(130)-oriented CsLaZnTe3 surface in Cmcm, no. 63 / DFT-r2SCAN / surface energy: 0.2 J/m²